DFT results

Q: What does GGA-PBE give for tetragonal HfZrO4 (space group I4_1/a, #88) (+0.5% strain applied along the [001] axis)?
A: The unit-cell edge length a is 5.097 Å, the unit-cell parameter c is 10.56 Å, the density is 8.078 g/cm³, the average nearest-neighbor distance ⟨d_NN⟩ is 2.063 Å, the shortest O–neighbor distance in the first coordination shell is 2.059 Å and the first-shell O bond distance (max.) is 2.080 Å.

Task: estimate the GGA-PBEsol result for tetragonal Ga2AlPAs2 (space group I-4m2, #119) (under biaxial strain of +3% in the (001) plane).
Answer: calculated E_gap 0.59 eV

Q: What does GGA-PBE give for trigonal InBN2 (space group P3m1, #156)?
A: The V/N is 10.7 A^3/atom.

Task: estimate the GGA-PBEsol result for orthorhombic MgBe4SSe4 (space group Imm2, #44).
Answer: formation energy from the elements -0.90 eV/atom

Task: estimate the BLYP result for tetragonal MgAg2SiS4 (space group I-4, #82).
Answer: V/N 23.5 A^3/atom

Task: estimate the HSE06@PBE result for monoclinic Sn4S7Se (space group Pm, #6).
Answer: calculated E_gap 1.53 eV

Q: What does PET-OMat-S (machine-learned potential) give for hexagonal SrInP (space group P-6m2, #187)?
A: The V/N is 27.9 A^3/atom.

Task: estimate the GGA-PBEsol result for ZnMnTe2 (space group Pmmm) (+1.5% biaxial strain in the (010) plane).
Answer: V/N 22.8 A^3/atom

Q: What does GGA-PBE give for tetragonal Sr2HfMnO6 (space group P4/mmm, #123) (-1% strain applied along the [001] axis) (remark: not the ground state)?
A: The average transverse strain is 0.210 %.

Q: What does GGA-PBE give for a sheet of LaOBiS2?
A: The calculated E_g^dir is 0.924 eV.

Q: What does LDA give for trigonal CoNi2Si6 (space group P-3m1, #164) (applied [1-100]–[0001] shear of +2.25%)?
A: The DOS within ~0.2 eV of E_F is 0.168 states/eV per atom, the ΔE vs. the undeformed cell is 1.523 meV/atom and the tangential stress is 1.776 GPa.

Task: estimate the GGA-PBE result for Li2Sn2C3 (space group R3m) (+1.6% biaxial strain in the (0001) plane, other dimensions held).
Answer: DOS within ~0.2 eV of E_F 0.370 states/eV per atom, ΔE vs. the undeformed cell 4.881 meV/atom and average in-plane stress (tensile positive) 3.069 GPa

Task: estimate the PBE+D3(BJ) result for trigonal Al4Se3S (space group P3m1, #156) (same cell size and shape as Ga4Se3S).
Answer: average nearest-neighbor distance ⟨d_NN⟩ 2.426 Å and mean bond length between the Al site and its 4 nearest neighbours 2.458 Å

Task: estimate the WC result for monoclinic MnBr2 (space group C2/m, #12) (at 4.5 GPa).
Answer: largest on-site spin moment 4.226 μ_B
Experiment gives MnBr2 (trigonal, P-3m1) at ambient pressure an ordered moment of 5 μB (for Mn, 1.35 K).

Q: What does LDA give for RuCu (space group Pm-3m)?
A: The DOS within ~0.2 eV of E_F is 1.141 states/eV per atom, the average band velocity magnitude at E_F is 4.057 10⁵ m/s, the shear modulus (VRH average) is 80.53 GPa, the VRH Young's modulus is 219.8 GPa, the elastic tensor component C12 is 260.0 GPa and the elastic tensor component C44 is 201.4 GPa.

Task: estimate the GGA-PBE result for TiSiC2 (space group P63mc) (-3% biaxial strain in the (0001) plane).
Answer: average electron effective mass 0.37 m₀